Computed values

HCOOH adsorbed on GaN(0001) with NH$_2$ on 3/4 of the top Ga atoms and NH$_3$ on the remaining 1/4, coverage 0.95 per nm², reacted: split into CHO2 (unbound) and H (on N), 1 O-H bond opened
functional: rev-vdW-DF2//r2SCAN+rVV10
remark: not checked against measurements; the slab has an unscreened polarization field; other products may be lower
reactive adsorption energy from the gas (negative if exothermic): -0.78 eV